Formula & Space group & Functional & Result \\
\hline
monoclinic CuMgO8Se2 & P21/c, no. 14 & r2SCAN shifted to the HSE06 gap & optical absorption edge at 1 μm⁻¹ (direct transitions only) 4.29 eV; calculated absorption threshold measured from the band-gap energy 0.08 eV; optical absorption edge at 10 μm⁻¹ (direct transitions only) 4.41 eV; direct-transition absorption coefficient α(589 nm) 0.00 per μm; ideal PCE at 0.5 μm absorber thickness (direct transitions only) 0.0 % \\
orthorhombic CuNbS3 & Pnma, no. 62 & r²SCAN & m_e* along b 0.97 m_0; m_e*[100] 1.9 m_0; electron effective mass along c 6.8 m_0 \\
tetragonal MoVW & I4mm, no. 107 & r²SCAN & mean Bader effective charge Q_B of V 0.74 e; mean Bader effective charge Q_B of W -0.47 e; mean Bader effective charge Q_B of Mo -0.27 e \\
tetragonal NbPd6Sb & P4/mmm, no. 123 & r²SCAN & n(Nb 4d) per atom summed over filled states 3.9; centroid of the occupied Nb 4d PDOS (E_F = 0) -3.50 eV; n(Pd 4d) per atom summed over filled states 9.3; centroid of the occupied Pd 4d PDOS (E_F = 0) -3.40 eV; n(Sb 5s) per atom summed over filled states 1.6; centroid of the occupied Sb 5s PDOS (E_F = 0) -10.06 eV \\
orthorhombic ordered MnAs0.75P0.25 & Pmm2, no. 25 & r²SCAN & shortest Mn–P bond length 2.51 Å; shortest Mn–As bond length 2.54 Å \\
monoclinic Au8In2Y & C2/m, no. 12 & r²SCAN & mean Bader effective charge Q_B of Y 1.86 e; mean Bader effective charge Q_B of Au -0.43 e; mean Bader effective charge Q_B of In 0.80 e \\
orthorhombic BaCaCuGeSi2 & Fmmm, no. 69 & r²SCAN & mean Bader effective charge Q_B of Ba 1.22 e; mean Bader effective charge Q_B of Ca 1.42 e; mean Bader effective charge Q_B of Cu -0.44 e; mean Bader effective charge Q_B of Ge -1.00 e; mean Bader effective charge Q_B of Si -0.60 e \\
BaMgS2 & Pnma & r2SCAN+rVV10 & m*_h,a 0.39 m_0; m*_h,∥c 5.3 m_0; b-axis hole mass m_h,b 8.2 m_0 \\
Li2CeMoO4 & I-4m2 & r2SCAN+U shifted to the HSE06 gap & refractive index at 589 nm (E ⊥ c) 2.06; index of refraction along c at a wavelength of 589 nm 2.03 \\
tetragonal RhSc2 & I4/mcm, no. 140 & r²SCAN & unscreened free-carrier plasma energy ħω_p 3.21 eV; lowest principal unscreened plasma frequency 2.80 eV; energy of the lowest plasmon mode 11.75 eV; Q_LSP (−ε′/ε″) at 633 nm 0.03; solar absorptance of an opaque sample 45 %; fraction of daylight transmitted by a 10-nm-thick film 33 % \\
monoclinic AlCl5Pb & C2/c, no. 15 & r2SCAN+rVV10 & average Bader volume per Pb atom 24.8 Å³; average Bader volume per Al atom 4.6 Å³; average Bader volume per Cl atom 35.8 Å³ \\
orthorhombic CrMg14O16V & Pmmm, no. 47 & r2SCAN+U & net magnetic moment μ 0.00 μB/atom \\
tetragonal GaMnRuV & P4mm, no. 99 & r²SCAN & partial DOS of V 3d states at E_F per eV and V atom 0.84; partial DOS of Mn 3d states at E_F per eV and Mn atom 0.61; partial DOS of Ru 4d states at E_F per eV and Ru atom 0.76; partial DOS of Ga 4s states at E_F per eV and Ga atom 0.028; partial DOS of Ga 4p states at E_F per eV and Ga atom 0.16 \\
trigonal AlLa2Pd4Sn & P-3m1, no. 164 & r²SCAN & unscreened free-carrier plasma energy ħω_p 4.48 eV; lowest principal unscreened plasma frequency 2.65 eV; energy of the lowest plasmon mode 11.73 eV; Q_LSP (−ε′/ε″) at 633 nm 0.24; solar absorptance of an opaque sample 41 %; fraction of daylight transmitted by a 10-nm-thick film 48 % \\
Mn4SnS8 & R-3m & r²SCAN & mean Bader effective charge Q_B of Mn 1.34 e; mean Bader effective charge Q_B of Sn 1.35 e; mean Bader effective charge Q_B of S -0.84 e \\
tetragonal GaIrRhV & I-4m2, no. 119 & r²SCAN & n(V 3d) per atom summed over filled states 3.7; centroid of the occupied V 3d PDOS (E_F = 0) -2.57 eV; n(Rh 4d) per atom summed over filled states 8.3; centroid of the occupied Rh 4d PDOS (E_F = 0) -3.16 eV; n(Ir 5d) per atom summed over filled states 8.0; centroid of the occupied Ir 5d PDOS (E_F = 0) -3.45 eV \\